- CoNiCu4Al4 (Cm), +1% uniaxial strain along [001]: DFT (PBEsol) volume per atom 12.9 Å³ per atom
- infinite-layer SrCuO₂, at a pressure of 2 GPa: HSE12s+SOC mean density of states in a window of roughly ±0.2 eV centred on EF 0.139 states/eV per atom
- GeSSe (No. 24): PET-OMAD-S (machine-learned potential) ΔHf -0.28 eV atom⁻¹
- C₁₀H₁₀Cl₄N₂Pt (No. 12), at a pressure of 1.5 GPa: rVV10 lowest ω_opt(Γ) (< 0 if imaginary) 53.35 cm-1
- RhNi₆Ag (No. 123): PET-OMat-S (machine-learned potential) volume per atom 12.1 Å³ per atom
- SbF5 (I4/m): optB88-vdW electron effective mass m* 0.82 m_e
- Bi (Pnma): r2SCAN meta-GGA (remark: doubtful) mean density of states in a window of roughly ±0.4 eV centred on EF 0.452 states/eV per atom
- Ge₅SiC₄ (No. 44): r2SCAN meta-GGA maximum first-shell bond length around germanium 2.463 angstrom
- Cd₆MnTe₇ (No. 160): r2SCAN meta-GGA magnetization M 0.36 μB/atom
- CdI3 (C2): r2SCAN meta-GGA volume per atom 45.5 Å³ per atom
- CoNi₃ (No. 129): HSE06 hybrid DFT (remark: doubtful: the cell isn't fully relaxed) volume per atom 11.2 Å³ per atom
- Ag₂CdSiS₂Se₂ (No. 5), biaxially strained by +0.8% in the (001) plane: mBJ hole effective mass (harmonic mean over directions) 1.288 m_e
- C₁₄H₁₈Br₂N₂Pd (No. 2), at a pressure of 6 GPa: B1WC calculated Eg 3.74 eV
- La3SnN2 (I4/mmm): HSE06 hybrid DFT (remark: doubtful: it includes the strain energy of another functional's geometry) ΔHf -1.19 eV atom⁻¹
- Ti₂InGe (No. 123): TPSS calculated Eg 0.00 eV
- Be2Sn2P3Sb (C2): r2SCAN meta-GGA transverse sound velocity vt of the polycrystalline aggregate 3.289 km/s, Debye temperature ΘD from the average sound velocity 388.3 K